| crystal | space group | functional | radius of the exciton by the Wannier-Mott model [Å] | binding energy of the exciton by the Wannier-Mott model [eV] |
|---|---|---|---|---|
| KSnI3 | R3c | the Wannier-Mott model (on r²SCAN's masses and permittivity) | 30.7 | 0.039 |